Computed values

1. tetragonal CrIr4Ga3 (P4/mmm): DFT (r2SCAN) electrons per atom (filled shells, Ga 4p) 2.2, band centre from the Fermi level (filled shells, Ga 4p) -5.35 eV
2. monoclinic Ba3AgO (C2/m): r²SCAN+rVV10 shear modulus 4.9 GPa, Young's modulus 13.5 GPa, Poisson ratio 0.38, density 4.74 g/cm³, hydrostatic bulk modulus 17.4 GPa, universal anisotropy index 6.1
3. monoclinic Ag2In2SnS6 (C2/m): DFT (r2SCAN) electron effective mass 0.66 m_e
4. rhombohedral Fr4ZnSb2 (R-3m): r²SCAN+rVV10 nearest neighbours (Zn–Sb) 2.47 Å, nearest neighbours (Fr–Sb) 3.87 Å, nearest neighbours (Fr–Zn) 3.92 Å
5. triclinic CoRuF6 (P1): r²SCAN+U bulk over shear modulus 2.19, longitudinal sound speed 4.78 km/s, transverse sound speed 2.54 km/s, mean sound speed 2.84 km/s, Debye temperature 369 K, minimum lattice thermal conductivity 1.0 W/(m K)
6. cubic Ra2ZnMoO6 (Fm-3m): DFT (r2SCAN) bulk over shear modulus 2.69, longitudinal sound speed 4.86 km/s, transverse sound speed 2.42 km/s, mean sound speed 2.72 km/s, Debye temperature 336 K, minimum lattice thermal conductivity 0.93 W/(m K)
7. cubic LaPdAg4 (F-43m): DFT (r2SCAN) field gradient Vzz (La) 0.00 ×10²¹ V/m², field gradient Vzz (Pd) 0.00 ×10²¹ V/m², field gradient Vzz (Ag) -8.32 ×10²¹ V/m², field gradient's asymmetry (Ag) 0.00
8. MnPd3Ag2 (Cmmm): DFT (r2SCAN) mean Bader charge (Mn) 0.91 e, mean Bader charge (Pd) -0.35 e, mean Bader charge (Ag) 0.07 e